## rutile-type TiO2 with 2 Zn and 4 Ta substituted on the Ti sublattice per 12-formula-unit cell, lowest arrangement found, stress-free, space group Cmmm
r²SCAN+rVV10 results
remark: not checked against measurements
Ta-site ECoN: 5.8
largest deviation of Ta from its ideal lattice site: 0.07 Å
average bond length at the Zn sites: 2.085 Å
minimum Zn bond distance d_min: 2.042 Å
Zn-site ECoN: 6
largest deviation of Zn from its ideal lattice site: 0.00 Å

## polar Pca2₁ Hf0.5Zr0.5O2 with cation-site fractions of 6.25% Y and 6.25% Ta, in-plane cell vectors of the polar phase's (001) plane scaled by +2% biaxial strain, own orientation of lowest energy, one special quasi-random Hf14Zr14Y2Ta2O64 cell
r²SCAN+rVV10 results
effective coordination of Ta atoms: 6.3
d_mean(Ta), bond length: 2.043 Å
effective coordination of O atoms: 3.3
d_mean(O), bond length: 2.142 Å